DFT results

| crystal | symmetry | system | functional | remark | result |
|---|---|---|---|---|---|
| NaCl-type strontium oxide | - | Si on the O site, 1 out of 16 | DFT (r2SCAN) | - | lattice parameter a 5.262 Å; doped-site bond distance d_avg, averaged over the 6 nearest neighbours 2.852 Å; lattice volume change on a per-atom basis 5.474 % |
| La2CSe | R-3m | - | DFT (r2SCAN) | - | lattice parameter a 4.043 Å; lattice parameter c 21.09 Å; calculated density 6.153 g/cm³; average nearest-neighbor distance ⟨dNN⟩ 2.842 Å; mean La–neighbor distance (3 nearest neighbors) 2.753 Å |
| Cs2SnCl2At2 | I4/mmm | Br on the Cl site, 1 out of 10 | hybrid DFT (HSE06) | - | lattice parameter a 5.695 Å; lattice parameter c 19.67 Å; doped-site bond distance d_avg, averaged over the 2 nearest neighbours 2.948 Å; lattice volume change on a per-atom basis 0.779 % |
| SrSi2-type barium disilicide | - | Rb on the Ba site, 1 out of 8 | DFT (r2SCAN) | - | lattice parameter a 6.737 Å; doped-site bond distance d_avg, averaged over the 8 nearest neighbours 3.437 Å; lattice volume change on a per-atom basis 0.051 % |
| Ru7CoAl8 | Cmmm | Fe on the Ru site (site 1 of 4), 1 out of 14 | DFT-PBEsol | - | lattice parameter a 5.912 Å; b-axis lattice constant 8.368 Å; lattice parameter c 8.360 Å; doped-site bond distance d_avg, averaged over the 8 nearest neighbours 2.594 Å; lattice volume change on a per-atom basis -0.418 % |
| Ba2IrGaN | P4/mmm | O on the N site, 25% O-doped | DFT (r2SCAN) | doubtful: the cells may differ in a second way, such as a distortion that only some of them made, so their differences needn't come from the stated change | lattice parameter a 5.875 Å; lattice parameter c 3.765 Å; lattice volume change on a per-atom basis 0.597 % |
| NbMoO5 | P4/nmm | - | DFT (r2SCAN) | doubtful | lattice parameter a 6.998 Å; lattice parameter c 4.003 Å; average nearest-neighbor distance ⟨dNN⟩ 1.801 Å |
| SnSi4 | I-4m2 | As substituting for Si (site 5 of 5), 1 in 40 | DFT (r2SCAN) | - | lattice parameter a 4.006 Å; lattice parameter c 28.40 Å; doped-site bond distance d_avg, averaged over the 4 nearest neighbours 2.474 Å; lattice volume change on a per-atom basis 0.059 % |
| high-pressure clinoenstatite (magnesium metasilicate) | C2/c | - | DFT (r2SCAN) | - | lattice parameter a 9.390 Å; b-axis lattice constant 8.818 Å; lattice parameter c 4.994 Å; β (conventional cell) 102.5 ° |
| Ba2AuSn3 | Fmmm | Pt on the Au site, 1 out of 4 | DFT (r2SCAN) | - | lattice parameter a 9.575 Å; b-axis lattice constant 10.14 Å; lattice parameter c 16.60 Å; doped-site bond distance d_avg, averaged over the 3 nearest neighbours 2.623 Å; lattice volume change on a per-atom basis -0.701 % |
| Heusler MnCo2Si | Fm-3m | Al on the Co site, 1 out of 16 | DFT (r2SCAN) | - | lattice parameter a 5.613 Å; doped-site bond distance d_avg, averaged over the 8 nearest neighbours 2.497 Å; lattice volume change on a per-atom basis 1.581 % |
| La6Bi2AsTe3 | P-1 | Ge on the Bi site, 1 out of 6 | DFT (r2SCAN) | - | lattice parameter a 4.575 Å; b-axis lattice constant 9.203 Å; lattice parameter c 10.27 Å; doped-site bond distance d_avg, averaged over the 6 nearest neighbours 3.080 Å; lattice volume change on a per-atom basis -0.835 % |
| Zn2InAl3O8 | R-3m | Ge on the In site, 1 out of 4 | DFT (r2SCAN) | - | lattice parameter a 5.779 Å; lattice parameter c 14.72 Å; doped-site bond distance d_avg, averaged over the 6 nearest neighbours 1.913 Å; lattice volume change on a per-atom basis -0.790 % |
| hafnium trisulfide (HfS3) | P21/m | Te on the S site (site 3 of 3), 1 out of 24 | r²SCAN+D3(BJ) | - | lattice parameter a 5.181 Å; b-axis lattice constant 3.611 Å; lattice parameter c 9.011 Å; doped-site bond distance d_avg, averaged over the 4 nearest neighbours 2.837 Å; lattice volume change on a per-atom basis 2.522 % |
| Mn3Fe3Ge2 | P-6m2 | - | DFT (r2SCAN) | - | lattice parameter a 5.332 Å; lattice parameter c 4.265 Å |
| B2 TiRu | Pm-3m | Au substituting for Ru, 1 in 16 | DFT (r2SCAN) | - | lattice parameter a 3.075 Å; doped-site bond distance d_avg, averaged over the 8 nearest neighbours 2.726 Å; lattice volume change on a per-atom basis 0.827 % |
| SnSb3 | Pmm2 | Si on the Sb site (next to 2 Sb and 4 Sn), 1 out of 24 | DFT (r2SCAN) | doubtful: the cells may differ in a second way, such as a distortion that only some of them made, so their differences needn't come from the stated change | lattice parameter a 4.295 Å; b-axis lattice constant 6.039 Å; lattice parameter c 4.625 Å; doped-site bond distance d_avg, averaged over the 6 nearest neighbours 2.939 Å; lattice volume change on a per-atom basis 1.378 % |
| RbSb | P21/c | Si on the Sb site (8-fold site), 1 out of 16 | hybrid DFT (HSE06) | - | lattice parameter a 7.488 Å; b-axis lattice constant 7.170 Å; lattice parameter c 13.94 Å; doped-site bond distance d_avg, averaged over the 2 nearest neighbours 2.635 Å; lattice volume change on a per-atom basis -0.950 % |
| MgZnCo4S8 | F-43m | - | DFT (r2SCAN) | - | lattice parameter a 9.672 Å |
| Hf2ZrNbN4 | I-4m2 | - | DFT (r2SCAN) | - | lattice parameter a 4.515 Å; lattice parameter c 9.030 Å; calculated density 10.77 g/cm³; average nearest-neighbor distance ⟨dNN⟩ 2.229 Å; smallest interatomic separation 2.211 Å |
| FePdP | P4/nmm | - | DFT (r2SCAN) | - | lattice parameter a 3.646 Å; lattice parameter c 5.711 Å; calculated density 8.454 g/cm³; average nearest-neighbor distance ⟨dNN⟩ 2.215 Å; smallest interatomic separation 2.177 Å |
| Y2ScAlN4 | I-4 | Ge on the Al site, 1 out of 4 | DFT (r2SCAN) | - | lattice parameter a 4.995 Å; lattice parameter c 9.679 Å; doped-site bond distance d_avg, averaged over the 4 nearest neighbours 1.906 Å; lattice volume change on a per-atom basis 0.447 % |
| Mg3In2Sn3 | P-1 | - | DFT-PBEsol | - | lattice parameter a 4.258 Å; b-axis lattice constant 4.591 Å; lattice parameter c 10.20 Å |
| HgZn5S4Se2 | P1 | Mg on the Zn site (site 1 of 5), 1 out of 10 | DFT-PBEsol | - | lattice parameter a 3.906 Å; b-axis lattice constant 6.457 Å; lattice parameter c 10.40 Å; doped-site bond distance d_avg, averaged over the 4 nearest neighbours 2.454 Å; lattice volume change on a per-atom basis 1.379 % |